First-principles data

With DD-PBE0 on HSE06 geometries, we obtain for a Co-on-Ti substitution in antiferrodistortive TiSrO3 (charge -2, spin 3/2, about Ci symmetry, nucleus: Co with 6 O at 2.05 Å, part of the defect and with the most spin) (remark: some of the distortion may be the host's own) a ∫(ρ↑ − ρ↓) dV over the atom's Voronoi cell of 2.692 electrons.
With DD-PBE0 on HSE06 geometries, we obtain for a defect pair of a S-on-O substitution and a Si-on-Hf substitution in monoclinic HfO2 (charge +1, spin 1/2, on the O site with 4 Hf at a mean 2.20 Å, about C1 symmetry, nucleus: S with 1 Si at 2.18 Å, 1 O at 2.35 Å and 3 Hf at 2.57 to 2.76 Å, part of the defect and with the most spin) (remark: this charge is never the stable one) a ∫(ρ↑ − ρ↓) dV over the atom's Voronoi cell of 0.485 electrons.
With PBEsol on HSE06 geometries, we obtain for a defect pair of a C-on-O substitution and a C-on-O substitution in ZrHfO4 (space group Pc, #7) (polar orthorhombic phase, Hf and Zr in alternate (001) planes, charge +1, spin 1/2, on the O site with 2 Hf and 2 Zr at a mean 2.19 Å and the O site with 2 Hf and 2 Zr at a mean 2.19 Å, about C1 symmetry, nucleus: Hf with 6 O at 2.03 to 2.26 Å and 1 C at 2.43 Å, 2.43 Å from the atom with the most spin) (remark: this charge is never the stable one) a ∫(ρ↑ − ρ↓) dV over the atom's Voronoi cell of 0.011 electrons.
Calculations on Be on Si's site next to Be on Si's site in 4H-SiC (space group P63mc) (4H polytype, charge -1, spin 1/2, on the hexagonal site of Si and the hexagonal site of Si, about C1 symmetry, nucleus: Si with 4 C at 1.84 to 1.93 Å, 1.87 Å from the atom with the most spin) with PBEsol on HSE06 geometries yield a ∫(ρ↑ − ρ↓) dV over the atom's Voronoi cell of 0.007 electrons.
Calculations on a Ni-on-Zr substitution in monoclinic ZrO2 (space group P21/c, #14) (charge -2, spin 1, about C1 symmetry, nucleus: Zr with 7 O at 1.97 to 2.33 Å, 3.8 Å from the atom with the most spin) with PBEsol on HSE06 geometries yield a ∫(ρ↑ − ρ↓) dV over the atom's Voronoi cell of 0.007 electrons.
Calculations on interstitial Ti in zinc-blende GaAs (space group F-43m) (charge +2, spin 1, about C3v symmetry, nucleus: Ti with 4 Ga at 2.66 to 2.71 Å and 6 As at 2.79 to 2.87 Å, part of the defect and with the most spin) with HSE06 yield a ∫(ρ↑ − ρ↓) dV over the atom's Voronoi cell of 1.630 electrons, a s-orbital spin population in the atom's PAW sphere of 0.012 electrons, a Np↑ − Np↓ in the atom's PAW sphere of 0.014 electrons and a Nd↑ − Nd↓ in the atom's PAW sphere of 1.400 electrons.
With HSE06, we obtain for Au on Si's site next to interstitial Li in diamond cubic Si (space group Fd-3m) (charge +1, spin 3/2, about C3v symmetry, nucleus: Si with 4 Si at 2.34 to 2.40 Å and 1 Li at 2.45 Å, 4.02 Å from the atom with the most spin, mean of 3 alike) (remark: the ground state is unsure) a ∫(ρ↑ − ρ↓) dV over the atom's Voronoi cell of 0.044 electrons, a s-orbital spin population in the atom's PAW sphere of 0.001 electrons, a Np↑ − Np↓ in the atom's PAW sphere of 0.015 electrons and a Nd↑ − Nd↓ in the atom's PAW sphere of 0.004 electrons.
With r2SCAN on HSE06 geometries, we obtain for a defect pair of a substitutional Mg impurity and a H interstitial defect in diamond (C) (charge 0, spin 1/2, about Cs symmetry, nucleus: Mg with 1 H at 1.56 Å and 10 C at 1.80 to 2.49 Å, part of the defect, 1.8 Å from the atom with the most spin) a ∫(ρ↑ − ρ↓) dV over the atom's Voronoi cell of 0.052 electrons.
With DD-PBE0 on HSE06 geometries, we obtain for a Ni-on-Al substitution in alpha-Al2O3 (charge -2, spin 1/2, about C1 symmetry, nucleus: Ni with 4 O at 1.97 to 2.24 Å, part of the defect and with the most spin) a ∫(ρ↑ − ρ↓) dV over the atom's Voronoi cell of 0.952 electrons.
Calculations on a defect pair of a Fe-on-Ga substitution and a Ge-on-Ga substitution in beta-Ga2O3 (charge 0, spin 2, on the Ga site with 4 O at a mean 1.84 Å and the Ga site with 6 O at a mean 2.00 Å, about C1 symmetry, nucleus: Fe with 6 O at 2.00 to 2.20 Å, part of the defect and with the most spin) with HSE06 yield a ∫(ρ↑ − ρ↓) dV over the atom's Voronoi cell of 3.700 electrons, a s-orbital spin population in the atom's PAW sphere of 0.016 electrons, a Np↑ − Np↓ in the atom's PAW sphere of 0.017 electrons and a Nd↑ − Nd↓ in the atom's PAW sphere of 3.640 electrons.
Calculations on Ag on Si's site in β-Si3N4 (space group P63/m) (charge -1, spin 1, about Cs symmetry, nucleus: Si with 4 N at 1.64 to 1.75 Å, 3.0 Å from the atom with the most spin, mean of 2 alike) with PBEsol on HSE06 geometries yield a ∫(ρ↑ − ρ↓) dV over the atom's Voronoi cell of 0.003 electrons.
With DD-PBE0 on HSE06 geometries, we obtain for a defect pair of a Sn-on-Si substitution and a Na interstitial defect in α-quartz SiO2 (space group P3221, #154) (charge 0, spin 1/2, about C1 symmetry, nucleus: Si with 4 O at 1.60 to 1.63 Å, 3.11 Å from the atom with the most spin) a ∫(ρ↑ − ρ↓) dV over the atom's Voronoi cell of -0.001 electrons.
Calculations on a defect pair of a Cd-on-Ga substitution and a native Ga interstitial in GaN (charge +1, spin 1/2, about Cs symmetry, nucleus: Cd with 3 N at 2.05 to 2.21 Å and 1 Ga at 2.43 Å, part of the defect, 2.43 Å from the atom with the most spin) with HSE06 (remark: this charge is never the stable one) yield a ∫(ρ↑ − ρ↓) dV over the atom's Voronoi cell of 0.018 electrons, a s-orbital spin population in the atom's PAW sphere of -0.001 electrons, a Np↑ − Np↓ in the atom's PAW sphere of -0.002 electrons, a Nd↑ − Nd↓ in the atom's PAW sphere of 0.016 electrons and a f-projected spin magnetization within the atom's PAW sphere of 0.006 electrons.
With DD-PBE0 on HSE06 geometries, we obtain for a Ta-on-Si substitution in zincblende SiGe (space group F-43m, #216) (an ordered alloy, charge 0, spin 1/2, about D2d symmetry, nucleus: Si with 4 Ge at 2.39 to 2.41 Å, 3.97 Å from the atom with the most spin, mean of 8 alike) a ∫(ρ↑ − ρ↓) dV over the atom's Voronoi cell of 0.013 electrons.
Calculations on a substitutional Hg impurity in Ge (at the measured lattice, charge -1, spin 1/2, about Cs symmetry, nucleus: Ge with 4 Ge at 2.43 to 2.46 Å, 6.26 Å from the atom with the most spin) with r2SCAN on HSE06 geometries (remark: probably depends on the cell's size; sensitive to the k-mesh) yield a ∫(ρ↑ − ρ↓) dV over the atom's Voronoi cell of 0.016 electrons.